Calculated properties

When a Zn atom (neighbours O at 1.88, 1.90 and 1.95 Å; nearest metal Zn at 3.07 Å; 2.02 Å from the defect) at an O vacancy (charge +1; the missing O was bonded to 1 Ga and 2 Zn; nearest metals Ga at 1.6 Å, Zn at 2.0 Å, Zn at 2.4 Å, Ga at 2.7 Å and Ga at 2.7 Å) in a-InGaZnO<sub>4</sub> (cooling rate 270 K/ps) is calculated with HSE06 on r2SCAN geometries (remark: not checked against measurements; a learned potential made the glass; the isotropic part lacks core polarization; this form is never the stable one in HSE06), the a<sub>iso</sub>(⁶⁷Zn) is 12.2 MHz, the zinc-67 principal hyperfine parameter A of smallest magnitude is 7.7 MHz, the ⁶⁷Zn hyperfine principal value (intermediate in magnitude) is 9.2 MHz and the principal ⁶⁷Zn HFCC (largest in magnitude) is 19.7 MHz.